First-principles data

formula & symmetry & theory & heat of formation [eV atom⁻¹] \\
\hline
ordered Hf1.5Zr1.5Al & R32 & DFT (r2SCAN) & -0.20 \\